Within PBE+D3(BJ), an O substitutional on N (ON) in trigonal Al3 N1 P2 in P3m1, No. 156 (1 of 4 replaced) is found to have a calculated electronic gap between occupied and empty levels of 0.000 eV.
Within WC, F substituting for O (next to 1 W) in WMoO6 in P4mm (1 in 24) is found to have a calculated electronic gap between occupied and empty levels of 0.000 eV.
A P substitutional on O (PO) in cuprite (Cu₂O) (1 of 8 replaced) was studied in HSE06 hybrid DFT, where its calculated electronic gap between occupied and empty levels equals 0.000 eV and its maximum spin magnetic moment on a single atom equals 0.093 μ_B.
Within PBE+D3(BJ), P substituting for Te (next to 3 In) in InGaSeTe in P3m1 (25% P) is found to have a calculated electronic gap between occupied and empty levels of 0.000 eV.
Within rVV10, an As substitutional on S (AsS) (next to 3 Hf) in trigonal Hf1 S2 Se2 Ti1 in P3m1, No. 156 (1 of 8 replaced) is found to have a calculated electronic gap between occupied and empty levels of 0.000 eV.
A neutral Cu interstitial in InGa3Sb3As in Amm2 (32-atom cell) was studied in DFT (PBE), where its calculated electronic gap between occupied and empty levels equals 0.000 eV.
A P substitutional on Te (PTe) in rhombohedral Ge4 Se3 Te1 in R3m, No. 160 (1 of 4 replaced) was studied in WC, where its calculated electronic gap between occupied and empty levels equals 0.000 eV.
Within PBE+D3(BJ), a Sn substitutional on Sb (SnSb) (site 3 of 4) in trigonal Al3 As1 Sb2 in P3m1, No. 156 (1 of 12 replaced) is found to have a calculated electronic gap between occupied and empty levels of 0.000 eV.
Within AM05, a neutral vacancy on the Si sublattice (VSi) (site 4 of 9) in trigonal Ge1 Si3 in P3m1, No. 156 (simulation box of 48 atoms) is found to have a calculated electronic gap between occupied and empty levels of 0.000 eV.
Within DFT (PBEsol), a Ti substitutional on Sc (TiSc) (site 1 of 2) in rhombohedral Al1 N4 Sc3 in R3̄m, No. 166 (1 of 12 replaced) is found to have a calculated electronic gap between occupied and empty levels of 0.000 eV.
A Te substitutional on I (TeI) in tetragonal Br2 Cd1 Hg1 I2 in P4̄m2, No. 115 (1 of 8 replaced) was studied in HSE06@PBE, where its calculated electronic gap between occupied and empty levels equals 1.085 eV, its net μ_spin per cell equals 1 μ_B and its maximum spin magnetic moment on a single atom equals 0.342 μ_B.
Within DFT (PBEsol), a Cd substitutional on Li (CdLi) in rhombohedral Co1 Fe1 Li2 O4 in R3̄m, No. 166 (1 of 8 replaced) is found to have a calculated electronic gap between occupied and empty levels of 0.018 eV.
Within DFT-LDA, a neutral In vacancy (next to 1 In and 3 Se) in In3GaSe3S in P3m1 (32-atom cell) is found to have a calculated electronic gap between occupied and empty levels of 0.000 eV.
Within PBE0, a neutral B vacancy in SrB6 in Pm-3m (56-atom cell) (remark: doubtful: the moment doesn't fit the electron count, so bands are partly filled on this k-mesh) is found to have a calculated electronic gap between occupied and empty levels of 0.000 eV, a net μ_spin per cell of 0.744 μ_B and a maximum spin magnetic moment on a single atom of 0.219 μ_B.
A H substitutional on O (HO) in monoclinic F1 O2 Rb1 S1 in P2₁/m, No. 11 (x_H = 25%) was studied in r2SCAN meta-GGA, where its calculated electronic gap between occupied and empty levels equals 0.000 eV.
A neutral vacancy on the Si sublattice (VSi) (site 1 of 2) in hexagonal C3 Ge1 Si4 in P6₃mc, No. 186 (simulation box of 32 atoms) was studied in HSE06 hybrid DFT (remark: doubtful: the moment doesn't fit the electron count, so bands are partly filled on this k-mesh), where its calculated electronic gap between occupied and empty levels equals 0.000 eV, its net μ_spin per cell equals 1 μ_B and its maximum spin magnetic moment on a single atom equals 0.319 μ_B.
Within GFN1-xTB (tight binding), a neutral Si-on-Ge antisite (SiGe) (next to 2 Ge and 2 Si) in orthorhombic Ge3 Si1 in Imm2, No. 44 (simulation box of 32 atoms) is found to have a calculated electronic gap between occupied and empty levels of 0.039 eV.
Within DFT-LDA, Cl substituting for Te in SnPbSTe in R3m (25% Cl) is found to have a calculated electronic gap between occupied and empty levels of 0.000 eV.
Within DFT (PBEsol), C substituting for N (site 5 of 8) in In3Ga2Al3N8 in Pm (12.5% C) is found to have a calculated electronic gap between occupied and empty levels of 0.000 eV.
A Bi substitutional on Mo (BiMo) (next to 6 Te) in hexagonal Mo1 Se1 Te1 in P6̄m2, No. 187 (1 of 8 replaced) was studied in PBE+D3(BJ), where its calculated electronic gap between occupied and empty levels equals 0.000 eV.
An Al substitutional on Zn (AlZn) (site 1 of 2) in trigonal Cd3 Mg1 O6 Zn2 in P3m1, No. 156 (1 of 6 replaced) was studied in DFT (PBEsol), where its calculated electronic gap between occupied and empty levels equals 0.000 eV.
Within r2SCAN meta-GGA, hexagonal Li2 Mg1 Pb1 in P6₃/mmc, No. 194 is found to have a calculated electronic gap between occupied and empty levels of 0.000 eV.
Within DFT (PBEsol), N substituting for C (5-fold site) in HfC in P63mc (1 in 16) is found to have a calculated electronic gap between occupied and empty levels of 0.000 eV.
Within DFT (PBEsol), a C substitutional on N (CN) (next to 3 Mg and 1 Sn) in rhombohedral Mg1 N2 Sn1 in R3m, No. 160 (1 of 14 replaced) is found to have a calculated electronic gap between occupied and empty levels of 0.000 eV.
Within r2SCAN meta-GGA, P substituting for Se in MoSSe in P-6m2 (1 in 8) is found to have a calculated electronic gap between occupied and empty levels of 0.000 eV.
Within B3LYP, a Nb substitutional on Hf (NbHf) in trigonal Hf1 S4 Sn1 in P3̄m1, No. 164 (1 of 4 replaced) is found to have a calculated electronic gap between occupied and empty levels of 0.000 eV.
Within PBE0, a neutral Se-on-W antisite (SeW) in trigonal Mo1 Se1 Te3 W1 in P3m1, No. 156 (simulation box of 24 atoms) (remark: doubtful: the run may have ended in a false, metastable or unconverged electronic or spin state) is found to have a calculated electronic gap between occupied and empty levels of 0.000 eV, a net μ_spin per cell of 0.500 μ_B and a maximum spin magnetic moment on a single atom of 0.061 μ_B.
A Sb substitutional on Te (SbTe) in trigonal Mg1 S3 Te1 Zn3 in P3m1, No. 156 (1 of 4 replaced) was studied in PBE0, where its calculated electronic gap between occupied and empty levels equals 0.000 eV.
Within BLYP+D3(BJ), trigonal As3 Ga2 In4 P3 in P3m1, No. 156 is found to have a calculated electronic gap between occupied and empty levels of 0.000 eV.
Ga substituting for Cd in CdO in P42/mnm (1 in 16) was studied in r2SCAN+SOC, where its calculated electronic gap between occupied and empty levels equals 0.000 eV.
Within PBE+D3(BJ), trigonal Mo4 S1 Se3 Te4 in P3m1, No. 156 is found to have a calculated electronic gap between occupied and empty levels of 0.000 eV.
Within DFT-LDA, NiBrI in R3m is found to have a calculated electronic gap between occupied and empty levels of 0.179 eV.